DFT results

* methylated amorphous SiO2 with 2.8 Si-CH3/nm² and 1.4 OH/nm² (model of SiOCH), reaction O-H* + SiMe3Cl → O-SiMe3* + HCl (SiMe3Cl = chlorotrimethylsilane), at a gas pressure of 10 Pa, in a 1.45 nm² simulation cell: transition-state theory on rev-vdW-DF2//r2SCAN+rVV10 (remark: this method missed its lab check on sticking probabilities; one patch of a glass that a learned potential made; the slab may have a lower form) common logarithm of the net per-site reaction rate in s⁻¹ at 150 °C, competition from other reactions ignored -10.1, common logarithm of the net per-site reaction rate in s⁻¹ at 250 °C, competition from other reactions ignored -8.2, common logarithm of the net per-site reaction rate in s⁻¹ at 350 °C, competition from other reactions ignored -7.0, common logarithm of the net per-site reaction rate in s⁻¹ at 450 °C, competition from other reactions ignored -6.1
* zinc-blende InAs [F-43m], Ga on In's site, neutral, 1e20 defects/cm³: HSE06 (partly with r2SCAN force constants) + T-matrix and Boltzmann transport (remark: the same calculation in r2SCAN missed its lab check) phonon heat conductivity at a temperature of 200 K 34.9 W m-1 K-1, phonon heat conductivity at a temperature of 400 K 16.7 W m-1 K-1, phonon heat conductivity at a temperature of 600 K 10.5 W m-1 K-1
* fluorine-terminated silicon (110) with one Si-F bond per top-layer atom, etch step (*Si)(*SiF)SiF2 + H(g) → (*Si)SiHF2 + *SiF• (H• breaking the Si-Si chain bond; once the site has reacted with 1 F2), simulation cell of 1.25 nm²: HSE06-D3(BJ)//r2SCAN+rVV10 (remark: its k-points omit Γ, so the gap may be too wide) theoretical Eg of the thin slab before reaction, surface states included 2.45 eV, position of the slab's highest filled level prior to reaction, with the vacuum level set to zero -7.45 eV, E_LUMO (slab, before reaction, vs. vacuum) -4.99 eV, theoretical gap between the highest occupied and lowest unoccupied levels of the thin slab with adsorbed products, including surface states 1.40 eV
* a-In–Ga–Zn–O with cation ratio In:Ga:Zn = 1:1:4, O atom (bonded to 1 Ga and 2 Zn; 3.50 Å from the defect) at an O vacancy (charge +2; the missing O was bonded to 1 In and 3 Zn; nearest metals Zn at 1.9 Å, Zn at 2.1 Å, In at 2.2 Å, Zn at 2.5 Å and Zn at 3.6 Å): HSE06 on r2SCAN geometries (remark: such values missed their lab check; a learned potential made the glass) ¹⁷O quadrupolar coupling constant C_Q 4.62 MHz
* freestanding (-101)-oriented monoclinic Hf0.5Zr0.5O2 (P21/c) thin film with a thickness of 8 cation layers, alternating Hf and Zr planes, 3 O adsorbed as peroxide on each surface per 35 Å² cell: r2SCAN+rVV10 (remark: not checked against measurements) mean bond length of peroxide O bound to 3 cations (at the surface) 2.21 Å, mean Bader charge of peroxide O bound to 3 cations (at the surface) -0.76 e
* amorphous indium-zinc oxide (1:5 In:Zn), In atom (bonded to 6 O at 2.12 to 2.27 Å), pristine structure from quench run 2: LAK on r2SCAN geometries (remark: such values missed their lab check, which had only other elements; a learned potential made the glass) C_Q(¹¹⁵In) 89 MHz
* isolated Ga⁰–Te⁰ atom pair, pair energy minus the sum of the isolated-atom energies, lowest state found: scalar-relativistic Hartree-Fock (remark: not checked against measurements) energy relative to the separated atoms at R = 1.4 Å 31.12 eV, energy relative to the separated atoms at R = 1.5 Å 20.24 eV, energy relative to the separated atoms at R = 1.6 Å 12.84 eV, energy relative to the separated atoms at R = 1.8 Å 4.316 eV, energy relative to the separated atoms at R = 2 Å 0.501 eV, energy relative to the separated atoms at R = 2.2 Å -0.969 eV
* the gas-phase dissociation YS⁺ → Y + S⁺: ωB97M-V//ωB97X-D3(BJ) (remark: not checked against measurements; an atom's spin-orbit lowering may be too small) D(0 K) 9.27 eV
* beta-Ga2O3 [C2/m], Mg on Ga's site, charge +1, spin 1, on the Ga site with 6 O at a mean 2.00 Å, about C1 symmetry, nucleus: Mg with 6 O at 1.99 to 2.15 Å, part of the defect, 2.15 Å from the atom with the most spin: r2SCAN on HSE06 geometries (remark: the isotropic part lacks core polarization) ²⁵Mg isotropic hyperfine coupling constant 1.60 MHz, dipolar hyperfine constant b(²⁵Mg) with A∥ = a + 2b 0.08 MHz
* uncovered, distorted (100) face of TaN in its cubic phase, I atom (in H2ISi; bonded to Si, and to Ta of the surface) of reacted SiH2I2 (split into H2ISi (on Ta) and I (on Ta)), adsorbed at a surface density of 0.65 × 10¹⁴ per cm²: r2SCAN+rVV10 (remark: the thin slab distorts; the surface is metastable, as it has a lower form; other products may be lower) r(I-Si) 2.69 Å, d(I–Ta_surf) 2.92 Å, height along the surface normal, measured from the adsorbate-free slab's topmost heavy atom 2.3 Å
* Al [Fm-3m], Pt on Al's site at the 1/2⟨110⟩ edge dislocation, Burgers vector 1/2⟨110⟩, line along ⟨112⟩, glide plane (111), one defect per 9.8 Å of line: DFT (PBEsol) shortest bond length of Pt at the dislocation core 2.63 Å, Löwdin Q(Pt), core site 0.47 e, distance of the lowest-energy site from the dislocation core centre 3.6 Å, excess Voronoi volume of its most stable site in the clean dislocation core -2.0 %
* gaseous ZrI4, name: zirconium tetraiodide: ωB97M-V without VV10//ωB97X-D3(BJ) (remark: not checked against measurements) isotropic static electronic polarizability 27.4 Å3
* La,Ge-codoped m-ZrO2 (P21/c), 6.25% La and 3.12% Ge per cation site, compensating V_O on 1.56% of O sites, relaxed lattice parameters and positions (zero stress), one Zr29La2GeO63 SQS, no configurational averaging: DFT (PBEsol) (remark: not checked against measurements) mean high-frequency relative permittivity 5.21
* Rh(acac)3 adsorbed on B-precovered Rh(111) (23.5 B/nm²), 1.57 nm² cell, acac: acetylacetonate: optB88-vdW//rev-vdW-DF2 (remark: the same calculation in rev-vdW-DF2 missed its lab check on clean surfaces; the surface itself rearranges; the layer has a lower arrangement that the search missed; the search may have missed a lower arrangement of the layer) adsorption energy ΔE_ads (exothermic negative) -1.75 eV, E_ads − E_ads(clean surface), positive if weaker 0.77 eV
* freestanding (110)-oriented monoclinic HfO2 (P21/c) thin film with a thickness of 8 cation layers, 1×2 lateral cell, bare surfaces: r2SCAN on r2SCAN+rVV10 geometries (remark: not checked against measurements) γ_surf (mean of both faces) 1.66 J m⁻², energy difference E − Em (m: bulk monoclinic P21/c phase) 490.9 meV per cation, absolute electrostatic potential energy difference between the vacuum regions on either side of the slab 0.00 eV
* a-In–Ga–Zn–O with cation ratio In:Ga:Zn = 1:1:2, Ga atom (bonded to 4 O; 2.30 Å from the defect) at an O vacancy holding two H (charge +2; as one H on metal and a hydroxyl; the missing O was bonded to 2 In and 2 Zn; nearest metals Zn at 1.8 Å, In at 2.1 Å, In at 2.4 Å, Zn at 3.0 Å and Ga at 3.4 Å): r2SCAN meta-GGA (remark: not checked against measurements; a learned potential made the glass; without the cell's charged background, about 0.2 eV higher per unit of positive charge; with the core hole its sign may differ) initial-state gallium 1s core-electron binding energy minus its mean value in the film without defects -0.09 eV, ΔEB(Ga 1s, initial state) with respect to the same site in the defect-free cell 0.37 eV
* ZnInGaO4 [R3m], Fe on Zn's site, ordered model, charge +2, 4 unpaired electrons, no free-carrier scattering, 1e20 defects/cm³, averaged over directions: HSE06 (partly with r2SCAN force constants) + T-matrix and Boltzmann transport (remark: the same calculation in r2SCAN missed its lab check on dopants that give free carriers; leaves out scattering by the defect's spin or reorientation; the real, disordered material conducts heat much less well) lattice thermal conductivity at 300 K with defect scattering from the mass difference only 25.3 W m-1 K-1
* gaseous Ti(OEt), name: ethoxotitanium: ωB97M-V//ωB97X-D3(BJ) (remark: not checked against measurements; a ground state's spin is unsure) first vertical ionization energy 6.15 eV, IE_ad 5.97 eV, E(neutral) − E(anion) with both at the neutral equilibrium geometry 0.70 eV, adiabatic electron affinity EA_ad 0.78 eV
* Mg in place of Ti paired with a vacancy of O at the 180° domain wall on (100) in tetragonal BaTiO3, with a and b clamped to SrTiO3, charge 0, defect at (0.5, 0.5, 0.5) and (0.5, 0.5, 0) of the non-polar parent's cell, one defect per 65 Å² of wall: r2SCAN+rVV10 (remark: not checked against measurements; the defect partly reverses its neighbours) Eb to the domain wall (positive if attractive) 0.028 eV, magnitude of the defect energy difference between the two domains 0.031 eV
* hydrogen-covered Al0.25Ga0.75N(0001), reaction H* + H* → H2(g) (recombinative desorption) at two neighbouring top atoms (Ga-H and Ga-H), H coverage of 3/4 monolayer, surface supercell of 1.04 nm²: transition-state theory on r2SCAN+rVV10 (remark: this method missed its lab check on barriers; one random arrangement of the alloy) decadic logarithm of the kinetic constant for passing over the barrier, k in s⁻¹, at 700 °C 1.5, decadic logarithm of the kinetic constant for passing over the barrier, k in s⁻¹, at 900 °C 3.7, decadic logarithm of the kinetic constant for passing over the barrier, k in s⁻¹, at 1100 °C 5.3
* In2O3 in the amorphous phase, O atom (bonded to 4 In at 2.13 to 2.22 Å), pristine structure from quench run 2: HSE06 on r2SCAN geometries (remark: such values missed their lab check; a learned potential made the glass) ¹⁷O quadrupolar coupling constant C_Q 1.33 MHz
* Tl2PdSe2 [Pbam], r2SCAN structure, axes c < a < b: r2SCAN + Boltzmann transport with a constant relaxation time (remark: this method missed its lab check on Hall coefficients for a constant mean free path; without dispersion, so weakly bound layers or chains may lie too far apart; its Fermi surface is small, so slight doping could change this greatly; it has a gap, or nearly one, in some functional, so may be no metal; so anisotropic that a polycrystal's value can lie far from the mean) low-field Hall coefficient R0 for H ∥ a at T = 295 K -441 ×10⁻¹⁰ m³/C, ordinary Hall effect (OHE) coefficient in a weak b-axis magnetic field at 295 K (negative for electrons) -1750 ×10⁻¹⁰ m³/C, low-field ordinary Hall coefficient RH at 295 K for B ∥ c -386 ×10⁻¹⁰ m³/C, ordinary RH at 295 K (low-field limit, directional average, negative if electron-like) -860 ×10⁻¹⁰ m³/C
* otherwise H-covered Si0.25Ge0.75(001)-2×1, band of the Si-Ge stretch of GeH3 bonded to Si (mixed with the motion of the slab's own bonds; 2 modes per cell) at the reacting site after the step Ge2H6(g) → GeH3* + GeH3* (at the two atoms of one dimer (bare Si and bare Si)), 2.5 nm² cell: DFT (PBEsol) (remark: the product may have lower forms) intensity-weighted mean harmonic frequency 402 cm^-1
* gas-phase reaction TaF5(OMe2) → TaF5 + Me2O: PBE0-D3(BJ) reactant Ta-O distance to the leaving group 2.236 Å, total Wiberg-Mayer bond order to the dissociating ligand 0.31, relaxed force constant of the cleaved bond, before cleavage 104 N/m, QTAIM charge of the leaving ligand in the reactant 0.10 e, electronic bond dissociation energy without fragment relaxation 146 kJ/mol